Computed values

Compound, Case, Method, Remark, Bader charge of the attacked As [e], Bader charge of the leaving Se [e], Bader charge of the molecule's F [e], Bader charge of the transferred H [e]
As2Se3 in the amorphous state, "reaction As-Se + HF → As-F + H-Se of one molecule with one As-Se bond, before reaction, molecule adjacent to a single bond of length 2.49 Å selected for low TS energy, target As bound to 3 Se, departing Se bound to 2 As with a bond angle of 90°", r2SCAN+rVV10, a learned potential made the glass, 0.61, -0.44, -0.80, 0.69